Computed values

The (10$\bar{1}$0) surface of hexagonal UHg$_{2}$ (space group No. 191) (thickness t = 13.2 Å) was studied in r2SCAN, where its density of states within about 0.2 eV of the Fermi level equals 0.789 states/eV per atom, its spin polarisation near the Fermi level equals 42.54 % and its largest spin moment on one atom equals 3.270 μB.

Within r2SCAN, the (001) surface of orthorhombic Sc$_{6}$Ag$_{5}$Sn (space group No. 71) (thickness t = 7.2 Å) is found to have a work function of 3.70 eV.

Within r2SCAN+D3(BJ)-ATM, Mg6Pd5Sn (space group Immm) is found to have a volume of 16.5 Å³ per atom.

The (010) surface of monoclinic Y$_{6}$C$_{2}$N (space group No. 12) (thickness t = 3.5 Å) was studied in PET-MAD-S 1.6 (machine-learned potential), where its surface energy equals 1.06 J/m².